Calculated properties

- MgCd3Zn2O6 (Cm): PBE+D3(BJ) electron effective mass 0.11 mₑ
- Mn3PtNi2Sb3 (P3m1), ε_biax = -2% in the (0001) plane: AM05 net magnetization 1.33 μ_B/atom
- LuMn2Si2 (I4/mmm): MACE-MPA-0 (machine-learned potential) mean atomic volume 15.2 Å3/atom
- Mo7Rh3 (P3m1), in the unit cell of Ru7Rh3: DFT-PBEsol density of states within about 0.2 eV of the Fermi energy 1.042 states/eV per atom
- Cs2Au2I3Cl3 (Fmm2), -3.6% strain applied along the [001] axis: DFT-PBE longest center-to-vertex distance in the Au coordination polyhedron 2.706 Å, avg. transverse strain εT 0.734 %
- KCr3O8 (C2/m), -2% strain applied along the [001] axis: CHGNet 0.3.0 (machine-learned potential) strain energy 0.470 meV atom⁻¹, uniaxial stress σ (positive in tension) -0.491 GPa
- Ta5NbN6 (Cm): PW91 (remark: doubtful) density of states within about 0.4 eV of the Fermi energy 0.118 states/eV per atom
- LuNi5 (P6/mmm), +1.12% shear strain between [0001] and [11-20]: SevenNet-l3i5 (machine-learned potential) strain energy 0.333 meV atom⁻¹, σ_shear 0.720 GPa
- NiCoAl (F-43m), ε_biax = -0.75% in the (001) plane: PET-OMat-S (machine-learned potential) strain energy 0.687 meV atom⁻¹, average in-plane stress (σxx + σyy)/2 (tensile > 0) -1.048 GPa
- zinc metasilicate (R32), ε_biax = +2% in the (0001) plane: MACE-MPA-0 (machine-learned potential) strain energy 9.963 meV atom⁻¹, average in-plane stress (σxx + σyy)/2 (tensile > 0) 8.387 GPa
- CaPbTi2O6 (P4/mmm): SevenNet-0+D3(BJ) (machine-learned potential) mean atomic volume 11.9 Å3/atom
- Mg10ZnPb (P-62m), ε_biax = +0.75% in the (0001) plane: DFT-PBEsol a-axis lattice constant 5.537 Å, lattice constant c 10.06 Å, ρ 3.207 g/cc, average nearest-neighbor distance 3.063 Å, shortest center-to-vertex distance in the Zn coordination polyhedron 3.013 Å, longest center-to-vertex distance in the Zn coordination polyhedron 3.197 Å
- Co2NiSi6 (P-3m1), at 12 GPa: DFT (r2SCAN) mean atomic volume 11.9 Å3/atom
- Ta2NbMoC2 (P3m1): DFT (r2SCAN) ρ 11.74 g/cc, average nearest-neighbor distance 2.167 Å, a-axis lattice constant 3.108 Å, lattice constant c 9.720 Å, average distance from the Nb site to its 3 nearest neighbors 2.184 Å
- GeSi9 (R3m): r²SCAN+rVV10 electron effective mass 0.27 mₑ
- IrAgCuAl9 (P4mm): DFT-PBEsol a-axis lattice constant 3.928 Å, lattice constant c 11.75 Å, ρ 5.555 g/cc, average nearest-neighbor distance 2.731 Å